First-principles data

Compound  Symmetry  System  Theory  Result
Fe2PtNi  R-3m  (10-10) surface, 6.0 Å film  PBEsol  surface energy σ 2.28 J/m^2
orthorhombic GaZnAuTi  #47  Cu incorporated on the Zn sublattice, substituted fraction x = 1/8  HSE06  electronic DOS in a window of about ±0.4 eV centered on the Fermi energy 0.472 states/eV per atom
Cu2Sb-type manganese aluminum germanide  -  Li incorporated on the Ge sublattice, substituted fraction x = 1/8  PBEsol  lattice constant a 3.817 Å; lattice parameter c 5.909 Å; average distance from the dopant site to its 9 nearest neighbors 2.554 Å; volume change per atom -0.144 %
trigonal VNbI₆  #162  neutral Ar at an interstitial site, 24 atoms per supercell  r²SCAN+D3(BJ)  largest atomic shift in the host crystal 0.278 Å